Simulation summary

An I atom (bonded to Al; accepting 2 H bonds from O; one of 3 alike) of intact adsorbed AlI3 on hydroxylated α-Al2O3(0001) surface with 15.3 bridging OH groups per nm² (θ = 0.73 nm⁻²) was studied in r2SCAN+rVV10, where its bond length I-Al equals 2.79 Å, its shortest hydrogen-bond length from H to its acceptor (accepted from O) equals 2.47 Å and its height above the adsorbate-free surface's top heavy atom equals 2.9 Å.